Calculated properties

Compound, Symmetry, Method, Remark, E_f [eV per atom]
Sc3GeS2, "P-3m1, No. 164", SG4, -, -1.57
Sc4CNO2, "I4/mmm, No. 139", MACE-MPA-0 (machine-learned potential), -, -2.33
NaMg2InSeS3, "Cm, No. 8", PBEsol+SOC, doubtful: it includes the strain energy of another functional's geometry, -1.08
Hf4C2SbP, "P-6m2, No. 187", GGA-PBEsol, -, -1.00
HfTaNb2N4, "P4mm, No. 99", rVV10, doubtful: it includes the strain energy of another functional's geometry, -1.17
LaLu3O6, "R3, No. 146", SevenNet-0 (machine-learned potential), -, -3.63
LiLuS2, I41/amd, TPSS, doubtful: it includes the strain energy of another functional's geometry, -1.96
Sr2Cu3O5, Cmmm, LDA, -, -1.84
thiogallate-type CdAl2Se4, -, r²SCAN, -, -0.98
Sc2S, "P-3m1, No. 164", LDA, doubtful: it includes the strain energy of another functional's geometry, -1.39
GaSiO3, "P-31m, No. 162", r2SCAN+D4, -, -2.50
BaScO2F, "P4/mmm, No. 123", GGA-PBEsol, -, -3.48
ScFeO3, "Amm2, No. 38", GGA-PBEsol, not the ground state, -2.35
BaCa3S4, "Cmmm, No. 65", GGA-PBEsol, -, -2.15
Li2Ba2PAs, "P-6m2, No. 187", PET-OMat-S+D3(BJ) (machine-learned potential), -, -0.98
AgCuZnGeSe4, "I-4, No. 82", r²SCAN, -, -0.40
Ta5MoSi2, P-4m2, GGA-PBEsol, -, -0.35
Ga3AlN3P, P3m1, vdW-DF-cx, doubtful: it includes the strain energy of another functional's geometry, -0.55
Hg2SnGeAsP3, P1, r²SCAN, -, -0.01
HfV2S2Se4, "P3m1, No. 156", SCAN+rVV10, doubtful: it includes the strain energy of another functional's geometry, -1.09
NbPt3, "P63/mmc, No. 194", MACE-MPA-0 (machine-learned potential), -, -0.66
SrNi2Al3, P6/mmm, AM05, -, -0.37
Pb2ScNbO6, P4/mmm, r2SCAN+rVV10, -, -2.53
Sr4ZnCdBi4, "Cm, No. 8", r2SCAN+D3(BJ)-ATM+SOC, -, -0.85